Simulation summary

We ran hybrid DFT (HSE06) on the (1 1 0) surface of NiCuAl2 intermetallic (space group Fm-3m) (film thickness 8.2 Å) and found that its work function is 4.8 eV. When a neutral Sr-on-Sn antisite (site 2 of 3) in Sr2MgGa3Sn4 (space group P-4m2) (30-atom cell) is calculated with DFT (PBEsol), the average DOS within approximately ±0.4 eV of the Fermi level is 0.392 states/eV per atom. We ran hybrid DFT (HSE06) on Y substituting for Sc (site 1 of 2) in Sc2Se3 (space group C2/c) (1 in 12) (remark: doubtful: it includes the strain energy of another functional's geometry) and found that its substitution energy E_sub is -0.5 eV. We ran hybrid DFT (HSE06) on a Sc-for-Cu substitution (ScCu) in copper zinc tin selenide Cu2ZnSnSe4 (space group I-42m) (1/10 substitution) and found that its substitution energy E_sub is -1.0 eV. When the (1 0 0) surface of indium tantalum oxide InTaO4 (space group Cmmm) (film thickness 13.5 Å) is calculated with HISS, the theoretical energy gap is 2.9 eV. We ran MACE-MPA-0 (machine-learned potential) on Rh6CuAg7 intermetallic (space group Amm2) and found that its formation enthalpy is 0.2 eV atom⁻¹. We ran hybrid DFT (HSE06) on In2AlPSb2 (space group I-4m2) and found that its average volume per atom is 30 Å^3/atom. We ran DFT (r2SCAN) on Pt4Ag5 intermetallic (space group I4/mmm) and found that its density ρ is 14.97 g cm⁻³, its average nearest-neighbour interatomic distance is 2.786 Å, its a is 8.577 Å, its unit cell dimension c is 3.981 Å and its mean Pt–neighbor distance (12 nearest neighbors) is 2.828 Å.